According to r²SCAN+rVV10//rev-vdW-DF2, solid Al2(NHtBu)2Cl4 (molecular crystal, space group P21/c, 2 formula units per primitive cell, hypothetical packing copied from the Ga analogue) (remark: the same calculation in rev-vdW-DF2 missed its lab check on differences between like compounds; melting and decomposition are ignored; a very soft mode may overstate the entropy and pressure) has a log10(p_vap/Pa) at 25 °C of -3.7, a log10(p_vap/Pa) at 100 °C of 0.4, a log10(p_vap/Pa) at 150 °C of 2.3, a log10(p_vap/Pa) at 200 °C of 3.8 and a T_subl at p_sat = 1 Torr of 417 K. According to rev-vdW-DF2, solid Fe(C4H6)(CO)3 (C4H6 has SMILES C=CC=C) (molecular crystal, space group P212121) (remark: this method missed its lab check on differences between like compounds; melting and decomposition are ignored; this method overstates metal-organics' vapor pressures, on average over tenfold; this functional's sublimation energies depend on the pseudopotentials) has a log10(p_vap/Pa) at -50 °C of -0.9, a log10(p_vap/Pa) at 0 °C of 2.0, a log10(p_vap/Pa) at 25 °C of 3.1, a log10(p_vap/Pa) at 50 °C of 4.0 and a T_subl at p_sat = 1 Torr of 275 K. At the PBE0-D4//rev-vdW-DF2 level, solid Ta2(OiPr)8(OMe)2 (molecular crystal, space group P-1, 1 formula unit per primitive cell) (remark: the same calculation in rev-vdW-DF2 missed its lab check on differences between like compounds; melting and decomposition are ignored; this method overstates metal-organics' vapor pressures, on average over tenfold; a very soft mode may overstate the entropy and pressure) shows a log10(p_vap/Pa) at 25 °C of -1.5, a log10(p_vap/Pa) at 100 °C of 2.9, a log10(p_vap/Pa) at 150 °C of 4.9, a log10(p_vap/Pa) at 200 °C of 6.5 and a T_subl at p_sat = 1 Torr of 358 K. At the PBE0-D4//rev-vdW-DF2 level, solid Sn(S2CNEt2)2(Me)2 (molecular crystal, space group C2/c, 6 formula units per primitive cell) (remark: the same calculation in rev-vdW-DF2 missed its lab check on differences between like compounds; melting and decomposition are ignored; this method overstates metal-organics' vapor pressures, on average over tenfold) shows a log10(p_vap/Pa) at 25 °C of -4.4, a log10(p_vap/Pa) at 150 °C of 2.2, a log10(p_vap/Pa) at 200 °C of 3.9, a log10(p_vap/Pa) at 250 °C of 5.2 and a T_subl at p_sat = 1 Torr of 421 K. At the PBE0-D4//rev-vdW-DF2 level, solid Ga(C3H9As)Cl3 (C3H9As has SMILES C[As](C)C) (molecular crystal, space group P21/m, 2 formula units per primitive cell) (remark: the same calculation in rev-vdW-DF2 missed its lab check on differences between like compounds; melting and decomposition are ignored; this method overstates metal-organics' vapor pressures, on average over tenfold) shows a log10(p_vap/Pa) at 25 °C of -4.3, a log10(p_vap/Pa) at 100 °C of -0.2, a log10(p_vap/Pa) at 150 °C of 1.8, a log10(p_vap/Pa) at 200 °C of 3.3 and a T_subl at p_sat = 1 Torr of 434 K. According to r²SCAN-D4//rev-vdW-DF2, solid In(C4H10NO)(Me)2 (C4H10NO has SMILES CNCCC[O-]) (molecular crystal, space group P21, 2 formula units per primitive cell, hypothetical packing copied from the Ga analogue) (remark: the same calculation in rev-vdW-DF2 missed its lab check on differences between like compounds; melting and decomposition are ignored; this method overstates metal-organics' vapor pressures, on average over tenfold; the real compound may be bridged, and far less volatile; a very soft mode may overstate the entropy and pressure) has a log10(p_vap/Pa) at 25 °C of -2.9, a log10(p_vap/Pa) at 100 °C of 1.0, a log10(p_vap/Pa) at 150 °C of 2.8, a log10(p_vap/Pa) at 200 °C of 4.3 and a T_subl at p_sat = 1 Torr of 402 K. According to rev-vdW-DF2, solid Ta(C2H6Te)Cl5 (C2H6Te has SMILES C[Te]C) (molecular crystal, space group Cmc21, 2 formula units per primitive cell) (remark: this method missed its lab check on differences between like compounds; melting and decomposition are ignored; this method overstates metal-organics' vapor pressures, on average over tenfold; this functional's sublimation energies depend on the pseudopotentials) has a log10(p_vap/Pa) at 25 °C of -2.3, a log10(p_vap/Pa) at 75 °C of 0.3, a log10(p_vap/Pa) at 125 °C of 2.2, a log10(p_vap/Pa) at 175 °C of 3.7 and a T_subl at p_sat = 1 Torr of 396 K. According to rev-vdW-DF2, solid Sn(Me)3(OH) (chain structure, space group P21, an ordered model of a disordered crystal) (remark: this method missed its lab check on differences between like compounds; melting and decomposition are ignored; this method overstates metal-organics' vapor pressures, on average over tenfold; this functional's sublimation energies depend on the pseudopotentials) has a log10(p_vap/Pa) at 0 °C of -0.1, a log10(p_vap/Pa) at 25 °C of 1.3, a log10(p_vap/Pa) at 50 °C of 2.5, a log10(p_vap/Pa) at 100 °C of 4.3 and a T_subl at p_sat = 1 Torr of 315 K. According to r²SCAN+rVV10//rev-vdW-DF2, solid Ni(C12H28NP2Te)2 (C12H28NP2Te has SMILES CC(C)P(N=P([Te-])(C(C)C)C(C)C)C(C)C) (molecular crystal, space group P-1, 1 formula unit per primitive cell) (remark: the same calculation in rev-vdW-DF2 missed its lab check on differences between like compounds; melting and decomposition are ignored) has a log10(p_vap/Pa) at 25 °C of -14.4, a log10(p_vap/Pa) at 225 °C of -0.3, a log10(p_vap/Pa) at 275 °C of 1.6, a log10(p_vap/Pa) at 325 °C of 3.2 and a T_subl at p_sat = 1 Torr of 564 K. According to r²SCAN-D4//rev-vdW-DF2, solid Co(C8H12)(C9H7) (C8H12 has SMILES CC1=C(C)C(C)=C1C, C9H7 has SMILES c1cc[c-]2cccc2c1) (molecular crystal, space group P21, 2 formula units per primitive cell) (remark: the same calculation in rev-vdW-DF2 missed its lab check on differences between like compounds; melting and decomposition are ignored; this method overstates metal-organics' vapor pressures, on average over tenfold; a very soft mode may overstate the entropy and pressure) has a log10(p_vap/Pa) at 25 °C of 0.9, a log10(p_vap/Pa) at 75 °C of 3.1, a log10(p_vap/Pa) at 125 °C of 4.8 and a T_subl at p_sat = 1 Torr of 324 K. At the r²SCAN+rVV10//rev-vdW-DF2 level, the solid form of Ga(C7H13N)Cl2H containing the C7H13N moiety (SMILES C1CN2CCC1CC2) (molecular crystal, space group Pbcm, 4 formula units per primitive cell) (remark: the same calculation in rev-vdW-DF2 missed its lab check on differences between like compounds; melting and decomposition are ignored) shows a log10(p_vap/Pa) at 25 °C of -4.1, a log10(p_vap/Pa) at 100 °C of -0.3, a log10(p_vap/Pa) at 150 °C of 1.5, a log10(p_vap/Pa) at 200 °C of 2.9 and a T_subl at p_sat = 1 Torr of 444 K. According to rev-vdW-DF2, solid C8H12O8Si (SMILES CC(=O)O[Si](OC(C)=O)(OC(C)=O)OC(C)=O) (molecular crystal, space group P-421c, 2 formula units per primitive cell) (remark: this method missed its lab check on differences between like compounds; melting and decomposition are ignored; this functional's sublimation energies depend on the pseudopotentials) has a log10(p_vap/Pa) at 25 °C of -3.2, a log10(p_vap/Pa) at 75 °C of -0.1, a log10(p_vap/Pa) at 125 °C of 2.2, a log10(p_vap/Pa) at 175 °C of 4.0 and a T_subl at p_sat = 1 Torr of 395 K.